According to transition-state theory on HSE06-D3(BJ)//r²SCAN+rVV10, the etch step (*Si)(*SiH)SiF2 + HF(g) → (*Si)SiF3 + *SiH2 (HF breaking the Si-Si chain bond; once the site has reacted with 1 HF) on (110)-oriented silicon in which every top surface atom carries one H atom (lateral cell size: 1.25 nm²) (remark: r2SCAN+rVV10 missed its lab check on barriers) has a log₁₀ of the barrier-crossing rate (s⁻¹ per free site) from the gas phase at 25 °C and 1 Torr of -15.9, a log₁₀ of the barrier-crossing rate (s⁻¹ per free site) from the gas phase at 250 °C and 1 Torr of -8.0, a log₁₀ of the barrier-crossing rate (s⁻¹ per free site) from the gas phase at 600 °C and 1 Torr of -3.7, a log10 k (k in s⁻¹, reaction from the adsorbed state, 25 °C) of -10.6 and a log10 k (k in s⁻¹, reaction from the adsorbed state, 250 °C) of -1.2.